Calculated properties

When a (110)-oriented surface of Ga2IrSc (Cmcm, no. 63) (3.8 Å film) is calculated with rev-vdW-DF2 (remark: doubtful), the N(E) within ~0.2 eV of E_F is 0.527 states/eV per atom. When the (110) surface of MnRhNiGa (F-43m) (8.3 Å film) is calculated with DFT (r2SCAN), the N(E) within ~0.2 eV of E_F is 0.537 states/eV per atom, the spin polarization near the Fermi level is -2.36 % and the max. atomic spin moment m_s is 4.165 μB. When a (0001)-oriented surface of D024 Ni3Ti (10.3 Å film) is calculated with DFT (r2SCAN), the N(E) within ~0.2 eV of E_F is 0.898 states/eV per atom. When a (100)-oriented surface of PtCs3O4 (I4/mmm, no. 139) (16.8 Å film) is calculated with hybrid DFT (HSE06) (remark: doubtful: the cells may be in different spin or electronic states, so their differences needn't come from the stated change), the N(E) within ~0.2 eV of E_F is 0.602 states/eV per atom. We ran DFT-LDA on a (010)-oriented surface of In4AuIrSr2 (Amm2, no. 38) (6.7 Å film) (remark: doubtful) and found that its N(E) within ~0.2 eV of E_F is 0.632 states/eV per atom. We ran v2-sregTM on a (10-10)-oriented surface of Sn2Ga3PtCa3 (P-62m, no. 189) (18.7 Å film) and found that its N(E) within ~0.2 eV of E_F is 0.475 states/eV per atom. When the (100) surface of SrMg2PtGa (I4mm) (8.7 Å film) is calculated with r2SCAN+SOC, the N(E) within ~0.2 eV of E_F is 0.531 states/eV per atom. When the (100) surface of WCoPt2 (I4/mmm) (3.8 Å film) is calculated with r2SCAN+rVV10, the N(E) within ~0.2 eV of E_F is 0.591 states/eV per atom, the spin polarization near the Fermi level is -9.24 % and the max. atomic spin moment m_s is 1.997 μB. When RuB (I41md, no. 109) is calculated with rev-vdW-DF2, the N(E) within ~0.2 eV of E_F is 0.656 states/eV per atom and the average electron speed at the Fermi level is 3.070 10⁵ m/s. When a (100)-oriented surface of In2PtSc (I4/mmm, no. 139) (6.7 Å film) is calculated with r2SCAN+SOC (remark: doubtful), the N(E) within ~0.2 eV of E_F is 0.670 states/eV per atom. We ran hybrid DFT (HSE06) on a (110)-oriented surface of WN (Pm-3m, no. 221) (6.7 Å film) and found that its N(E) within ~0.2 eV of E_F is 0.406 states/eV per atom. When the (10-11) surface of V4Pt (R-3m) (7.0 Å film) is calculated with TASK, the N(E) within ~0.2 eV of E_F is 0.934 states/eV per atom.